{"formula": "B1 yttrium monoantimonide", "xc": "r2SCAN", "density of states within about 0.2 eV of the Fermi level [states/eV per atom]": 0.116}
{"formula": "(1 0 1)-oriented MnFe surface", "sg": "P4/mmm", "case": "t_film = 15.8 Å", "xc": "MEAM (force field)", "surface energy [J/m²]": 1.65}
{"formula": "ordered GeSe₀.₇₅S₀.₂₅", "case": "free-standing 2D crystal", "xc": "HSE06", "ionization energy [eV]": 4.45}
{"formula": "diindium pentatelluride (In₂Te₅)", "sg": "Cmc2₁", "xc": "rev-vdW-DF2", "electron effective mass [electron masses]": 0.23}
{"formula": "gallium sesquitelluride (Ga₂Te₃)", "sg": "Cc", "case": "(0 1 0) surface plane, t_film = 6.4 Å", "xc": "PBE", "mean distance to the nearest neighbour [Å]": 2.602, "distance between the film's outermost nuclei [Å]": 4.504, "shortest distance between two atoms [Å]": 2.569}
{"formula": "Al₂AsPO₈", "sg": "I-4", "case": "Hg_Al center, 1 of 4 replaced", "xc": "r2SCAN", "net spin moment of the cell [μB]": 1, "largest spin moment on one atom [μB]": 0.211}
{"formula": "Ga₇As₄Sb₃", "sg": "R3", "case": "Se_As center (site 2 of 2), 1 of 8 replaced", "xc": "PBEsol", "remark": "doubtful: it includes the strain energy of another functional's geometry", "substitution energy [eV]": -0.15}
{"formula": "TiMoCo2Si2", "sg": "Pmn21", "case": "(100) surface, 7.2 Å film", "xc": "PBE", "surface energy [J/m²]": 2.89}
{"formula": "wurtzite cadmium(II) telluride", "case": "Mn_Cd center, 25% Mn-doped, under +1.6% (0001) epitaxial strain", "xc": "PW91", "net spin moment of the cell [μB]": 5, "largest spin moment on one atom [μB]": 4.512}
{"formula": "magnesiochromite (magnesium chromite)", "xc": "PBEsol", "remark": "not the ground state", "formation energy [eV per atom]": -2.26, "experimental value": "formation enthalpy -426.3 kcal/mol (298 K)"}
{"formula": "CoF3", "sg": "R-3c", "case": "(10-10) surface, 5.9 Å film", "xc": "PBE+U", "remark": "not the ground state", "ionization energy [eV]": 8.56}
{"formula": "ordered Ge₀.₈₇₅Si₀.₁₂₅", "sg": "P3m1", "case": "neutral Vac_Ge center (site 4 of 7), supercell of 32 atoms", "xc": "RPBE", "calculated gap between filled and empty levels [eV]": 0.000}
{"formula": "Mn2SiGe", "sg": "P21", "case": "(100) surface, 4.6 Å film", "xc": "PBE", "calculated band gap [eV]": 0.00}
{"formula": "ordered Hf₀.₆Zr₀.₄S₂", "sg": "C2/m", "case": "free-standing 2D crystal, 2 layers thick", "xc": "vdW-DF-C09", "electron affinity [eV]": 5.34}
{"formula": "Ti3Co3Ge2Si", "sg": "P3", "case": "neutral C interstitial, 27-atom cell, from the pure elements", "xc": "MACE-MPA-0 (machine-learned potential)", "formation energy [eV]": 0.80}
{"formula": "PtNiGeSi", "sg": "Pmc21", "case": "(010) surface, 5.9 Å film", "xc": "PBEsol", "work function [eV]": 4.80}